Computed values

crystal & symmetry & theory & remark & energy of mixing from BaBePH and BaBeAsH in the P3m1 structure [meV/atom] \\
\hline
Ba$_3$Be$_3$AsP$_2$H$_3$ & R3, #146 & vdW-DF-cx & doubtful: it includes the strain energy of another functional's geometry & -0.007 \\